DFT results

Sr4GaBi (space group C2/c)
functional: LDA
DOS near EF (about ±0.4 eV): 0.777 states/eV per atom

In4AuRh5 (space group P4/mmm), neutral Au monovacancy (V_Au), 40-atom cell, μi = μi(pure element)
functional: r2SCAN
ΔEf: 1.59 eV

Ni2Co2Ru3 (space group Cm), (010) surface, 3.9 Å thin film
functional: HSE06
remark: doubtful: the run may have ended in a false, metastable or unconverged electronic or spin state
DOS near EF (about ±0.2 eV): 0.284 states/eV per atom
spin polarization ratio near the Fermi energy: 11.76 %
largest atomic spin magnetic moment: 2.388 μ_B

Sc3Si5 (space group P31m)
functional: r2SCAN
a: 6.302 Å
unit-cell parameter c: 3.884 Å

Y5Si3 (space group P6_3/mcm), Ir substituting for Si (Ir_Si), substitution level 1/12
functional: r2SCAN
a: 8.434 Å
unit-cell parameter c: 6.396 Å
average nearest-neighbor distance at the 11-coordinate dopant site: 3.159 Å
volume change per atom: -0.274 %

zircon scandium vanadate, W substituting for vanadium (W_V), substitution level 1/6
functional: r2SCAN+SOC
remark: doubtful: it includes the strain energy of another functional's geometry
substitutional energy: 2.48 eV

TiLiSi2O6 pyroxene, (001) surface, 9.9 Å thin film
functional: r2SCAN
ionisation energy: 5.84 eV

SiP (silicon phosphide) (space group P-3m1), neutral P monovacancy (V_P), periodic cell with 36 atoms
functional: r2SCAN+D3(BJ)
mean radial shift ⟨Δr⟩ of the defect's first neighbours (negative if inward): -0.124 Å
maximum host-atom displacement: 0.145 Å

MnK3H5 (space group I4/mcm), neutral K monovacancy (V_K) (10-fold site), 36-atom cell, μi = μi(pure element)
functional: PBEsol
remark: not the ground state
ΔEf: 2.16 eV

SnGe7Si4 (space group Pm)
functional: r2SCAN
a: 6.935 Å
unit cell dimension b: 4.006 Å
unit-cell parameter c: 9.810 Å

Au2RhSc (space group P4/mmm), Nb substituting for Sc (Nb_Sc), substitution level 1/8
functional: r2SCAN+SOC
remark: doubtful: it includes the strain energy of another functional's geometry
substitutional energy: 2.86 eV

BiSn2Au3 (space group P2_1/m), (010) surface, 6.3 Å thin film
functional: PBEsol
WF: 4.51 eV

CuNi9Nb2 (space group P4/mmm), vanadium substituting for Nb, substitution level 1/8
functional: r2SCAN
substitutional energy: 0.25 eV

PtSn2ZrSe8 (space group C2), sheet, layer count 1
functional: r2SCAN
remark: doubtful: it includes the strain energy of another functional's geometry
E_f: -0.66 eV atom⁻¹

CuPdV2 (space group P4/mmm), neutral Cu monovacancy (v_Cu), periodic cell with 32 atoms
functional: r2SCAN
mean radial shift ⟨Δr⟩ of the defect's first neighbours (negative if inward): -0.023 Å
maximum host-atom displacement: 0.071 Å

VMnInF6 (space group P312), (11-20) surface, 11.0 Å thin film
functional: r2SCAN+rVV10
electron affinity: 4.24 eV